{"formula": "NaMgAs", "sg": "P4/nmm", "xc": "HSE06", "theoretical E_gap [eV]": 1.83}
{"formula": "AlB2", "sg": "P6/mmm", "experiment": "density = 3.19 g/cm³ (298 K)", "xc": "GGA-PBEsol", "mass density [g/cc]": 3.18, "total density of states (TDOS) at EF [per eV per atom]": 0.12}